- alpha-aluminium oxide, calcium dopant on an aluminum site (Ca$_{Al}$), Q = +1, S = 1, ~C1: HSE06 net spin on all the Al atoms -0.03 electrons, net spin on all the Ca atoms 0.03 electrons, net spin on all the O atoms 2.00 electrons
- wurtzite aluminium nitride, gallium-lithium pair (Ga$_{Al}$–Li$_{Al}$), Q = -1, S = 1/2, point group ~Cs: DD-PBE0 on HSE06 geometries net spin on all the Al atoms 0.00 electrons, net spin on all the Ga atoms -0.01 electrons, net spin on all the Li atoms 0.02 electrons, net spin on all the N atoms 0.99 electrons